At the r2SCAN+rVV10 level, Na2ClF in P4/mmm shows a V/N of 17.3 A^3/atom.